DFT results

Compound	Symmetry	lab value	Theory	Remark	Formation enthalpy [eV per atom]
Tc₂N	P6₃/mmc	-	rVV10	doubtful: it includes the strain energy of another functional's geometry	-0.1
GaB₂N₂P	Amm2	-	LDA	doubtful: it includes the strain energy of another functional's geometry	-0.4
Gd3Rh2Ga2	Pbcm	-	PBE+U	-	-0.8
InVP₂Br₂	P6̄m2	-	PBE+D3(BJ)	-	-0.4
rock salt magnesia	-	formation enthalpy -601.49 kJ/mol, or -3.117 eV/atom (periclase, 298 K, calorimetry)	PBEsol	-	-2.8
Ni4Cd2Si7	C2/m	-	PBE	-	-0.2
CrNi₆Al	P4/mmm	-	MACE-MPA-0 (machine-learned potential)	-	-0.2
Al₂GaP₃	Cm	-	PBE	-	-0.6
YAg₂B₂C	I4/mmm	-	LAK	doubtful: it includes the strain energy of another functional's geometry	0.0
Cd₂Sn₂AsP₃	Pc	-	PET-OMAD-S (machine-learned potential)	-	-0.1
CaHfPt₂	Amm2	-	PBE	doubtful: it includes the strain energy of another functional's geometry	-0.8
MoReS₄	P6̄m2	-	PBE	doubtful: it includes the strain energy of another functional's geometry	-0.6
AgCu₃InBi	P6̄m2	-	PET-OMat-S (machine-learned potential)	-	0.3
TlGaSeTe	P6̄m2	-	PBEsol+D3(BJ)	-	-0.2
Sn₄SSe₃	Pm	-	rev-vdW-DF2	-	-0.5
GaAs (gallium(III) arsenide)	P6₃/mmc	GaAs (F-43m): formation enthalpy -17 kcal/mol, or -0.369 eV/atom (298 K)	PBE	-	0.0
HfFe6Si6	P6/mmm	-	PW91	not the ground state; doubtful: it includes the strain energy of another functional's geometry	-0.4
Ni2AsSb	Cm	-	PET-OMat-S (machine-learned potential)	-	-0.2
Ca2ZrTiO6	I4/m	-	SevenNet-l3i5 (machine-learned potential)	-	-3.1
Cd5S2Se2Te	I-4m2	-	PBE+D3(BJ)	-	-0.6
Ge₅SiN₈	F4̄3m	-	PET-OMat-S (machine-learned potential)	-	-0.1
WC (tungsten carbide)	P6₃mc	WC (hexagonal, P-6m2): formation enthalpy -9.1 kcal/mol	PBEsol	-	0.5
Ga₂PBr	P6̄m2	-	rev-vdW-DF2	-	-0.3
RbAgCl₂	P4/mmm	-	PBEsol	-	-1.0